We ran GGA-PBEsol on Co on Ag's site next to a vacancy of Ag in Ag (Fm-3m) (in the lowest form on its migration path) (remark: a rival form or path lies close; this method missed its lab check) and found that its lowest principal value of the elastic dipole (positive if it expands the crystal) is -8.0 eV, its middle principal value of the elastic dipole (positive if it expands the crystal) is -7.9 eV and its highest principal value of the elastic dipole (positive if it expands the crystal) is -7.9 eV.

When the gas-phase dissociative ionization e⁻ + InMe2(NC4H8) → InMe2 + NC4H8⁺ (rearranged) + 2 e⁻ (ligand: pyrrolidino) is calculated with B2GP-PLYP-D3(BJ)//ωB97X-D3(BJ) (remark: not checked against measurements), the thermochemical threshold energy at 0 K is 7.88 eV.

We ran r²SCAN on a Zn atom (bonded to 4 O; 3.23 Å from the defect) at interstitial H (charge -1; as H on metal; nearest metals Zn at 1.7 Å, In at 2.0 Å, Ga at 2.9 Å, Zn at 2.9 Å and Zn at 3.2 Å) in amorphous indium gallium zinc oxide with an atomic ratio of In:Ga:Zn = 3:1:2 (remark: not checked against measurements; a learned potential made the glass; usually not the lowest form at this charge; without the cell's charged background, about 0.2 eV higher per unit of positive charge; with the core hole its sign may differ) and found that its initial-state Zn 1s binding-energy shift (relative to its element's mean in the defect-free film) is -0.40 eV and its initial-state Zn 1s binding-energy shift (relative to the same atom without the defect) is 0.28 eV.

When an ordered monolayer of the thiol C11H24S (R-SH → RS* + ½ H2, R = undecyl) on unmodified TiN (100) surface (grafting density 4.48 molecules/nm², 2 per simulation cell) is calculated with rev-vdW-DF2 (remark: this kind of calculation missed its lab check), the monolayer thickness (from the uncoated surface's top atom to the molecules', not counting H) is 12.9 Å.

When solid C9H27ClGe4 (SMILES [CH3][Ge]([CH3])([CH3])[Ge]([Cl])([Ge]([CH3])([CH3])[CH3])[Ge]([CH3])([CH3])[CH3]) (molecular crystal, space group Pa-3, 8 formula units per primitive cell, hypothetical packing copied from the Si analogue) is calculated with rev-vdW-DF2, the density is 1.667 g/cm³ and the lattice constant is 15.433 Å.

We ran transition-state theory on optB88-vdW//r2SCAN+rVV10 on the reaction O-H* + AsH3 → O-AsH2* + H2 on amorphous Al2O3 surface bearing 7.2 OH groups per nm² (surface cell area 1.11 nm², p = 10 Pa) (remark: not checked against measurements; a product has no bond to the surface, and might desorb; includes a surface proton's move; one patch of a glass that a learned potential made; the slab has a lower form) and found that its log10 of the rate constant of desorption of the gaseous product in s⁻¹ (250 °C) is 12.9.

We ran ωB97X-D3(BJ) on gaseous Al(EtCp) (name: (ethylcyclopentadienyl)aluminium) and found that its Hirshfeld charge on the Al atom is 0.07 e and its Hirshfeld charge on the ethylcyclopentadienyl ligand is -0.07 e.

When gaseous RuS2 (name: ruthenium disulfide) is calculated with ωB97M-V//ωB97X-D3(BJ) (remark: a ground state's spin is unsure), the change in the anion's energy on relaxing from the neutral's geometry is -0.20 eV.